Simulation summary

Task: estimate the r2SCAN result for Mn2Fe8C (Pmma).
Answer: largest atomic moment 3.00 μB, magnetisation 2.45 T, size of the spin polarisation at Fermi level 50 % and lead of parallel spins over the best other order 9.5 meV per magnetic atom